Calculated properties

[HSE06 (relaxed in HSE06)] F dopant at the O site of amorphous In-Ga-O with cation ratio In:Ga = 3:1, O site, pre-defect bonds 1.89/1.98 Å to Ga and 2.15/2.45 Å to In, E_F = E_C, vs. ½F2 and ½O2 (remark: a learned potential made the glass; not checked against measurements; one site in one model; includes a lasting rearrangement of the glass): E^f (q = +1) = -1.10 eV
[HSE06 on r²SCAN geometries] a-In–Ga–Zn–O with cation ratio In:Ga:Zn = 3:2:1, O atom (bonded to 3 In and 1 Zn at 2.09 to 2.18 Å), sample 8, generated by quenching, no defect introduced (remark: such values missed their lab check; a learned potential made the glass): ¹⁷O QCC (C_Q) = 2.62 MHz
[rev-vdW-DF2] reaction of adsorbed ZrBr4 with adsorbed AlI3 to adsorbed AlBrI3 and adsorbed ZrBr3 on Al-terminated D0₂₃-ZrAl3(110) (remark: this method missed its lab check; further bonds break past the saddle): activation barrier from reactants adsorbed at infinite separation = 1.59 eV
[HSE06 on r²SCAN geometries (VASP)] SiC in F-43m, Se on Si's site at the intrinsic stacking fault on (111), charge 0 (remark: not checked against measurements; the charge may not stay on the guest; a lower structure may be missing): segregation energy at the site closest to the fault plane (negative = bound) = -0.085 eV
[HISS] Si on Ga's site with added H near the interface of Si3N4 on the polar faces of GaN, depth 0.8 Å in the GaN, Ga-polar (0001) face against Si3N4, interface 1 (remark: one site in one model; its depth differs with its charge; not checked against measurements): ΔE(passivation) with H2 molecules as the source or sink of atoms, for ε_F at midgap in GaN (negative values exothermic) = -0.91 eV
[r²SCAN on HSE06 geometries] alpha-GaN, Cd_Ga-Fe_Ga complex, charge -1, spin 5/2, about Cs symmetry, nucleus: Ga with 4 N at 1.90 to 1.95 Å, 3.24 Å from the atom with the most spin, mean of 2 alike (remark: the isotropic part lacks core polarization; in a test radical the isotropic part was over 25% off the all-electron value): ⁶⁹Ga isotropic hyperfine coupling = 6.96 MHz, ⁶⁹Ga anisotropic hyperfine parameter b (A∥ = a + 2b) = 0.89 MHz
[HSE06-D3(BJ)] α-cristobalite SiO2(101) surface with 4.9 NH2/nm², band of the antisymmetric Hf-Cl stretch of Cl bonded to Hf (mixed with the symmetric Hf-N stretch of NH2 bonded to Hf and Si; one mode per cell) at the reacting site after the step N-H* + HfCl4 → N-HfCl3* + HCl, simulation cell of 1.6 nm² (remark: not checked against measurements; one of several forms of this termination; the product may have lower forms; less sure, as it couples to atoms that were held): surface-normal component of the infrared intensity per cell = 10 km/mol
[LAK on r²SCAN geometries] amorphous In-Zn oxide (In:Zn = 1:3), In atom (bonded to 5 O; 3.88 Å from the defect) at an O vacancy with one H 4.1 Å away (charge -1; as H on metal; the missing O was bonded to 1 In and 3 Zn; the metals nearest to the vacant site are In at 1.4 Å, Zn at 1.8 Å, Zn at 2.1 Å, Zn at 2.7 Å and Zn at 3.3 Å) (remark: such values missed their lab check, which had only other elements; a learned potential made the glass; it may ionize in a larger cell; metals trap two of the electrons, and in HSE06 such forms are almost never as stable as charge +1): C_Q(¹¹⁵In) = -218 MHz